compound; system; theory; remark; result
near-interface Ga dangling bond backed by three N, SiO2 on the polar faces of Al0.25Ga0.75N; 0.6 Å into the Al0.25Ga0.75N from interface 1, the metal face, (0001), of Al0.25Ga0.75N against SiO2, total charge 0, reaction: among the atoms of Ga• + HF, a step that breaks O-H and forms O-H; RPBE; "one path at one site in one model; a more direct path may be much lower; more than one step, with one saddle converged; the reactants have a lower arrangement; not checked against measurements"; ΔE‡ (forward) 0.96 eV
V_O near the a-SiO2/a-InGaZnO4 interface, model 2; 5.4 Å into the amorphous SiO2 from interface 1, total charge 0, reaction: Si-Si + H2 → Si-H + H-Si; DFT (r2SCAN); "one path at one site in one model; may include a change elsewhere in the stack; not checked against measurements"; "ΔE‡ (forward) 2.11 eV; reverse barrier 2.57 eV; ΔE_rxn -0.46 eV"
near-interface Si dangling bond (back bonds: 2 Si, 1 O) in SiO2 on Si(001); 1.2 Å into the Si from interface 1, total charge 0, reaction: Si• + H2 → Si-H + H; r2SCAN+rVV10; "one path at one site in one model; the released atom ends up bonded, not free; the same calculation in HSE06 missed its lab check"; "ΔE‡ (forward) 0.85 eV; reverse barrier 1.24 eV; ΔE_rxn -0.39 eV"
Ge dangling bond bonded to two O atoms and one Ge atom near the interface between GeO2 and Ge(001) in model 2; 1.1 Å into the amorphous GeO2 from interface 1, total charge 0, reaction: Ge• + H2O → Ge-OH + H; LC-ωPBE; "one path at one site in one model; the released atom ends up bonded, not free; an end point may not be fully relaxed; may include a change elsewhere in the stack; more than one step, with one saddle converged; the path dips below its start; not checked against measurements"; ΔE‡ (forward) 1.20 eV
V_O near the a-HfO2/a-InGaZnO4 interface; 2.6 Å into the amorphous InGaZnO4 from interface 2, total charge +2, reaction: H in the O vacancy + H on a nearby anion → the vacancy + H2; DFT (r2SCAN); "one path at one site in one model; the H2 is bound to the site; a doubtful saddle; no saddle lies above both ends; not checked against measurements"; ΔE‡ (forward) 1.62 eV
O dangling bond (backed by one Si) near the interface of SiO2 on the polar faces of 4H-SiC; 3.3 Å into the amorphous SiO2 from interface 1, the Si face, (0001), of 4H-SiC against SiO2, total charge 0, reaction: O-H + H′2 → O-H′ + HH′; DFT (r2SCAN); "one path at one site in one model; the same calculation in HSE06 missed its lab check"; "ΔE‡ (forward) 3.08 eV; reverse barrier 3.13 eV; ΔE_rxn -0.05 eV"
O vacancy near the interface of HfO2 on SiO2 on Si(001); 2.1 Å into the amorphous SiO2 from interface 3, the second interface of SiO2 with HfO2, total charge 0, reaction: Si-Si + H2 → Si-H + H-Si; HISS; "one path at one site in one model; may include a change elsewhere in the stack; not checked against measurements"; "ΔE‡ (forward) 2.05 eV; reverse barrier 3.83 eV; ΔE_rxn -1.77 eV"
V_O near the a-Al2O3/a-SiO2 interface; 0.5 Å into the amorphous SiO2 from interface 1, total charge +1, reaction: H in the O vacancy → the vacancy + H on a nearby anion; HISS; "one path at one site in one model; more than one step, with one saddle converged; not checked against measurements"; ΔE‡ (forward) 2.01 eV
V_O near the a-Al2O3/a-InGa3Zn2O8 interface; 0.8 Å into the amorphous InGa3Zn2O8 from interface 2, total charge +2, reaction: H in the O vacancy + H on a nearby anion → the vacancy + H2; HISS; "one path at one site in one model; the reactants have a lower arrangement; not checked against measurements"; "ΔE‡ (forward) 0.67 eV; ΔE_rxn -0.62 eV"
an O vacancy near the interface of monoclinic HfO2(001) on amorphous SiO2; 1.5 Å into the monoclinic HfO2 from interface 1, total charge +2, reaction: H in the O vacancy + H on a nearby anion → the vacancy + H2; hybrid DFT (HSE06); "one path at one site in one model; not checked against measurements"; "ΔE‡ (forward) 1.67 eV; reverse barrier 0.22 eV; ΔE_rxn 1.45 eV"
V_O near the a-Al2O3/a-In3GaZn2O8 interface; 5.1 Å into the amorphous Al2O3 from interface 2, total charge +1, reaction: H in the O vacancy → the vacancy + H on a nearby anion; DFT (r2SCAN); "one path at one site in one model; not checked against measurements"; "ΔE‡ (forward) 2.21 eV; reverse barrier 0.66 eV; ΔE_rxn 1.55 eV"
regular Si-N bond near the interface of Si3N4 on the polar faces of GaN; 1.1 Å into the amorphous Si3N4 from interface 2, the N face, (000-1), of GaN against Si3N4, total charge 0, reaction: Si-N + H2O → Si-OH + H-N; RPBE; "one path at one site in one model; the bonds that change differ from those named; an end point may not be fully relaxed; may include a change elsewhere in the stack; more than one step, with one saddle converged; not checked against measurements"; ΔE‡ (forward) 1.69 eV
near-interface Ge dangling bond with three Ge back-bonds at Al2O3/Ge(001); 0.6 Å into the Ge from interface 2, the lower (001) face of Ge against Al2O3, total charge 0, reaction: Ge• + H2O → Ge-OH + H; HISS; "one path at one site in one model; the bonds that change differ from those named; the released atom ends up bonded, not free; not checked against measurements"; ΔE‡ (forward) 0.09 eV
three-coordinated Si defect (2 × N, 1 × O neighbors) near the interface of Si(001) with Si4O5N2; 4.1 Å into the amorphous Si4O5N2 from interface 1, total charge 0, reaction: Si-H + H2O → Si-OH + H2; HISS; "one path at one site in one model; an end point may not be fully relaxed; not checked against measurements"; "ΔE‡ (forward) 0.07 eV; reverse barrier 2.00 eV; ΔE_rxn -1.92 eV"